First-principles data

wurtzite GaN alloyed with Sc at 16.7% of the cation sites, (0001) film, εxx = εyy = +2%, single SQS cell (Ga40Sc8N48), single ferroelectric domain by r2SCAN (remark: the same calculation in r2SCAN+rVV10 missed its lab check) -> piezoelectric modulus d33,f of a laterally clamped film along the surface normal 5.94 pm/V
manganese–palladium neutral-atom pair in isolation, lowest electronic state found, head-on collision, vs. center-of-mass energy by scalar-relativistic CCSD(T) (remark: not checked against measurements; less sure, as one determinant describes the pair poorly) -> distance of closest approach r0 at E = 3 eV 1.713 angstrom, distance of closest approach r0 at E = 10 eV 1.525 angstrom
chlorine at the Σ13 (510)[001] symmetric tilt boundary of body-centered cubic Mo, substitutional at a Mo site 1.4 Å from the GB plane, one solute per 0.76 nm² by r2SCAN (remark: this method missed its lab check) -> solute segregation energy, referenced to a substitutional site in bulk Mo (negative values favour segregation) -1.92 eV
Si (Fd-3m), C on Si's site at the Frank partial of interstitial type, Burgers vector 1/3⟨111⟩, line along ⟨110⟩, fault plane (111), core structure: 5/7 ring, with every atom fourfold, one defect per 15.4 Å of line by dielectric-dependent r2SCAN hybrid on r2SCAN geometries (remark: the same calculation in r2SCAN missed its lab check) -> defect–dislocation binding energy for q = 0, positive for attraction 1.69 eV
atomic bromine overlayer on the silicon-terminated (021) face of C49-TiSi2 (unit cell with a < c < b), periodic surface cell of 1.36 square nanometres by r2SCAN+rVV10//rev-vdW-DF2 (remark: not checked against measurements; at best metastable in rev-vdW-DF2; may be far too high, as forms that rebuild the surface were set aside) -> integral formation energy per adsorbate at 11.1 nm⁻², referred to gaseous Br2 -1.43 eV
the gas-phase dissociation Ru(C2H4)(CO)3 → Ru(CO)3 + C2H4 by PBE0-D3(BJ)//ωB97X-D3(BJ) (remark: not checked against measurements) -> bond dissociation energy D_0 1.57 eV
amorphous InGaZnO4 (cooled at 3 K/ps), O atom (bonded to 2 In and 2 Zn; 3.83 Å from the defect) at interstitial H (charge -1; as a hydroxyl; nearest metals Ga at 2.4 Å, Ga at 2.4 Å, Zn at 2.5 Å, In at 3.1 Å and In at 3.2 Å) by HSE06 on r2SCAN geometries (remark: such values missed their lab check; a learned potential made the glass; metals trap two of the electrons, and in HSE06 such forms are almost never as stable as charge +1; includes a lasting rearrangement of the glass; the sign means little, as η is near 1) -> ¹⁷O quadrupolar coupling constant C_Q -2.93 MHz
non-polar orthorhombic (Pbcn) HfO2 with uncompensated vacancies on 6.25% of the O sites, stress-free, Hf32O60 cell by HSE06 on r2SCAN+rVV10 geometries (remark: not checked against measurements) -> computed bandgap (counting any defect levels) 1.1 eV
Al2O3 on GaN(0001), O atom (bonded to 3 Al at 1.76 to 1.85 Å; 5.2 Å into the amorphous Al2O3 from the interface at the Ga face (0001) of GaN) in a stack by r2SCAN ΔSCF on HSE06 geometries (remark: atoms' shifts narrowly missed their lab check; one small model of the interface; the glass has partly ordered) -> O 1s BE shift (reference: mean peak position inside the amorphous Al2O3 film) -0.08 eV
Si–N bond-breaking reaction between OH⁻ and Si(NH2)2-NH in the Si3N4 model ring Si(NH2)2NH(SiH2NH)2 under aqueous conditions, 1 M etchant, 3 more waters treated explicitly, associative channel by ωB97M-V/C-PCM//B3LYP-D4 (remark: this method missed its lab check; the change with temperature is unreliable; ωB97M-V's Si-N barriers are far below those from measured etch rates) -> log10 of the Eyring rate constant per bond (s⁻¹) at 80 °C and 1 M etchant -2.3
Cu_5 on H-terminated α-cristobalite SiO2(101) (Si-H density 4.9 nm⁻²), minimum-energy configuration found, non-reacted with the surface by r2SCAN+rVV10 (remark: this method missed its lab check; rests on an intact structure that is metastable against reacting with the surface) -> Eb = [n E_adatom/slab − E_cluster/slab − (n − 1) E_slab]/n 1.89 eV, reaction energy for cluster(N) → cluster(N−1) + isolated adatom, all adsorbed 2.42 eV, E_f/atom, referenced to the bulk metal 1.89 eV, E_bind per atom, free-atom reference (positive = stable) 2.25 eV, energy to split into supported clusters of 3 and 2 atoms 2.63 eV
Al2Lu (Fd-3m, no. 227), aluminum antisite on the lutetium site by PBEsol + defect scattering theory (remark: not checked against measurements) -> dρ_0/dc (c → 0) 21.7 μΩ cm per at.%
initially clean m-ZrO2(-111) with an adsorbed HBr density of 5.3 × 10¹⁴ cm⁻², removal of one surface atom as ZrBr4(g), in-plane supercell area: 1.33 nm2 by rev-vdW-DF2//r2SCAN+rVV10 (remark: not checked against measurements; a rebuilt layer, which a real surface needn't reach; an upper bound) -> removal energy at the easiest site found, with any ligands taken from the surface 6.17 eV
ScAl (Pm-3m, no. 221), fluorine trapped by the scandium vacancy, F coordinated by 2 Al and 3 Sc by RPBE on rescaled r2SCAN geometries (remark: not checked against measurements) -> interstitial F–vacancy binding energy without zero-point correction (positive = attractive) 0.31 eV, vacancy trap binding energy for the fluorine interstitial (attraction positive, r2SCAN ZPVE included) 0.30 eV
t-HfO2, nitrogen at the oxygen position by HSE06 -> closest nitrogen–oxygen distance, charge state +5 1.23 angstrom, N dopant offset from the lattice site at q = +5 1.29 angstrom, closest nitrogen–oxygen distance, charge state +4 1.33 angstrom, N dopant offset from the lattice site at q = +4 0.31 angstrom, closest nitrogen–oxygen distance, charge state +3 1.39 angstrom, N dopant offset from the lattice site at q = +3 1.50 angstrom
hydrogen-terminated In0.25Ga0.75N(0001) surface, reaction Mg(C5H5)2(g) + H* → MgC5H5* + C5H6(g) (exchange with a surface group; the molecule's C atom bonds to the surface group's H atom, and the rest of the molecule stays on the surface) at a surface Ga atom, H on 3 of every 4 surface atoms, 1.11 nm² slab cell by RPBE//r2SCAN+rVV10 (remark: not checked against measurements; one random arrangement of the alloy) -> precursor-state adsorption energy before reaction (negative = bound) 0.27 eV, net reaction energy including product desorption, from separated reactants to separated products 0.89 eV, energy of reaction from isolated reactants to adsorbed products, before any product desorbs 1.23 eV, energy cost of desorbing the gaseous product from the surface -0.34 eV
Si-N bond-breaking reaction in wet etching of silicon nitride by aqueous F⁻ (cluster model Si(OH)3-NH2), no further explicit waters, etchant at 1 mol/L, associative path by LC-ωPBE-D3(BJ)/SMD//B3LYP-D4 (remark: this method missed its lab check; the change with temperature is unreliable; with so few waters the separated reactants lie too high, so the etchant seems too reactive; ωB97M-V's Si-N barriers are far below those from measured etch rates) -> log10 of the Eyring rate constant per bond (s⁻¹) at 80 °C and 1 M etchant 4.1
gaseous bis(1-dimethylamino-2-propoxo)nickel (Ni(dmap)2), C atom (bonded to 3 H and C; one of 2 alike), isolated molecule by PBEsol ΔSCF on r2SCAN+rVV10 geometries (remark: its lab check passed, but lacked some of these elements) -> binding energy Eb of the carbon 1s level with respect to the vacuum level on a scale anchored to one measured peak 289.92 eV, C 1s binding energy shift relative to C bonded to 4 H in gas-phase CH4 -0.92 eV
clean (100) surface of TiN, O atom (bonded to C, and to Ti of the surface) of intact adsorbed acetic acid, θ = 0.86 nm⁻² by RPBE ΔSCF on r2SCAN+rVV10 geometries (remark: its lab check passed, but had no case like this) -> O 1s core-level binding energy (CLBE, Fermi-level reference, aligned to one measured peak) 532.52 eV
YAl3N4 (Cm, no. 8), nickel at the yttrium position, atomically ordered alloy by HSE06 (remark: a charge may not be stable; the carriers may be the host's own; this method missed its lab check) -> q_max (stable charge states) 4 e
WSi2 (I4/mmm), free-standing 1.95 nm thick (001) film, 15 atomic layers, both faces Si-terminated and cut 1.29 Å above the next W layer, 300 K, current along [010] by RPBE on rescaled r2SCAN geometries (remark: not checked against measurements) -> width-normalized ballistic conductance 6.35 G₀/nm, conductance per unit cross-section in the ballistic limit 0.250 ×10¹⁵ S/m², ballistic conductance per area normalized to the bulk value 1.91, conductivity relative to bulk at the same constant relaxation time 1.35
amorphous oxide of Ga and Zn in the atomic ratio 1:2, Zn atom (neighbours O at 1.92, 1.97, 2.04 and 2.05 Å; nearest metal Zn at 2.87 Å; 4.65 Å from the defect) at an O vacancy (charge +1; the missing O was bonded to 2 Ga and 2 Zn; nearest metals Zn at 1.7 Å, Ga at 1.8 Å, Ga at 2.2 Å, Zn at 2.9 Å and Ga at 3.6 Å) by HSE06 on r2SCAN geometries (remark: a learned potential made the glass; this form is never the stable one in HSE06) -> s contribution to the local spin moment in the PAW sphere 0.003 electrons, spin-up minus spin-down p occupancy of the atom's PAW sphere 0.003 electrons, d-projected spin population within the atomic PAW sphere 0.001 electrons
zincblende GaSb, indium at the gallium position, neutral charge state by HSE06 (partly with r2SCAN force constants) + T-matrix (remark: not checked against measurements) -> resonance frequency for phonon scattering 1.4 THz
amorphous Ga2O3, Ga atom (bonded to 4 O at 1.85 to 1.89 Å) (the higher in coupling of 2 such), melt-quench model no. 1, without defects by LAK on r2SCAN geometries (remark: such values missed their lab check; a learned potential made the glass; the sign means little, as η is near 1) -> nuclear quadrupole coupling constant C_Q of ⁷¹Ga 10.8 MHz
CH3CHC adsorbed on Si-terminated ZrSi2(021) (axes c < a < b) by rev-vdW-DF2 -> shortest C–Si bond length between adsorbate and surface 1.85 angstrom, shortest C–Zr bond length between adsorbate and surface 2.32 angstrom, longest intra-adsorbate C-C bond length 1.50 angstrom, r(C–H) within the adsorbate 1.10 angstrom
the first transition state in the aqueous cleavage of the Si-N bond of Si(OH)3-NHSiH3 (a cluster model of silicon nitride) by HF with HCl, 3 further explicit waters, etchant at 1 mol/L, its parts already together, associative path; at this point: Si-F forms and H transfer by ωB97M-V/SMD//B3LYP-D4 -> Wiberg bond index of the Si–N bond to the leaving group 0.49, IAO net charge q(Si) of the central atom 1.90 e, IAO atomic charge on the departing N atom -0.95 e, Si-F WBO (bond being formed) 0.17
wurtzite Al0.75Sc0.25N alloyed with Zn and Zr at 2.08% and 2.08% of the cation sites, respectively, stress-free, Al34Sc12ZrZnN48 SQS supercell, one configuration, monodomain by PBEsol (remark: the same calculation in r2SCAN+rVV10 missed its lab check) -> piezoelectric coefficient d33 18.7 pm/V, piezoelectric coefficient d31 -7.0 pm/V, piezoelectric coefficient d15 -3.1 pm/V, d33,f with in-plane substrate clamping, along c 10.62 pm/V
anatase TiO2 with 2 Sc for Ti and 2 Ta for Ti in 8 formula units, lowest arrangement found, stress-free, space group P-1, the ideal anatase cell's axes a ≤ b, single domain at 0 K and fixed strain by r2SCAN+rVV10 with PBEsol's Born charges and ε∞ (remark: this method missed its lab check) -> Tr(ε_static)/3 41.4, a-axis static dielectric constant 50.5, static permittivity εb 54.4, static permittivity parallel to the c axis 19.3
HF2⁻-mediated Si–Ge bond scission in the SiGe model cluster SiH(GeH3)2-GeH3 in water, 1 M etchant, 3 more waters treated explicitly, associative channel by r2SCAN-D4/SMD//B3LYP-D4 (remark: this method missed its lab check; the change with temperature is unreliable; rough, as its top isn't a saddle; ωB97M-V's barriers for Ge and SiGe are far above those from measured etch rates) -> log10 of the Eyring rate constant per bond (s⁻¹) at 80 °C and 1 M etchant -2.2
a parallel bilayer of WSe2 with its upper layer shifted 5/12 of the cell's long diagonal from AbA AbA stacking, at -1% biaxial strain, sites lettered from the bottom, anions in capitals, AbA BcB is at 1/3 by r2SCAN+rVV10 (remark: not checked against measurements) -> total energy minus that of the AbA BcB stacking sequence 7.75 meV per unit cell, interlayer spacing d (between the facing atomic planes) 3.355 angstrom, electrostatic potential offset between vacuum plateaus (top minus bottom) -28.4 mV
reaction 11 Al(C2H5)3(g) + 2 Ta(CH3)3Cl2(g) → Ta2Al(s) + 6 Al(C2H5)2(CH3)(g) + 4 Al(C2H5)2Cl(g) + 13/2 C2H4(g) + 13/2 C2H6(g) by r2SCAN+rVV10//rev-vdW-DF2 (remark: this method missed its lab check, putting depositions too far uphill) -> electronic energy change of the reaction, ΔE -2.00 eV, Gibbs reaction energy at 200 °C, all gases at 1 bar each -8.84 eV, Gibbs reaction energy at 300 °C, all gases at 1 bar each -10.20 eV, Gibbs reaction energy at 400 °C, all gases at 1 bar each -11.52 eV
bare Co(0001), band of the twist of CH2 bonded to C and S (mixed with the rock of CH3 bonded to C; the lower in wavenumber of 2 such; one mode per cell) at the reacting site after the step EtSH → SEt* + H* (EtSH dissociates at a bond to H), 0.8 nm² cell by r2SCAN+rVV10 (remark: not checked against measurements; the product may have lower forms) -> IR intensity per cell from the dynamic dipole normal to the surface 0.0 km/mol